First-principles data

crystal & symmetry & functional & result \\
\hline
Ba₃FeN₃ & P6₃/m, hexagonal & r2SCAN & volume per atom 22.6 A^3/atom \\
CsAu₂TaSe₄ & P2, monoclinic & r2SCAN & ρ_calc 6.28 g/cm^3; energy above the convex hull of competing phases 29 meV/atom; atomisation energy per atom 3.94 eV per atom \\
GdTh₂B₆C₃ & P6/mmm, hexagonal & r2SCAN & volume per atom 12.0 A^3/atom \\
Mn2Fe3Co8Si3 & Pm-3m & r2SCAN & ΔH_f -0.39 eV per atom \\